Computed values

compound, system, functional, remark, result
reaction MoO(acac)2* → Mo(acac)2* + O* on Mo(321), acac: acetylacetonate, optB88-vdW//rev-vdW-DF2, this method puts whole depositions too far uphill, "reaction energy E_rxn, non-interacting separate adsorbates -0.25 eV"
CH₃C(O)CHCHCHCH* → CH₃C(O)CHCHCHC* + H* on Ru(0001), -, optB88-vdW//rev-vdW-DF2, not checked against measurements, "reaction energy E_rxn, non-interacting separate adsorbates -0.33 eV"
methylated amorphous SiO₂ with 2.8 Si-CH₃/nm² and 1.4 OH/nm² (model of SiOCH), "reaction O-H* + TiBr4 → O-TiBr3* + HBr, 1.45 nm² of surface per supercell", ωB97M-V//r2SCAN+rVV10, not checked against measurements; one patch of a glass that a learned potential made; the slab may have a lower form, "energy change of reaction from isolated reactants to adsorbed products -0.66 eV; reaction energy between isolated reactants and isolated products -0.34 eV; reaction energy including product desorption, relative to the separated reactants, with the surface annealed -0.45 eV; product desorption energy 0.33 eV"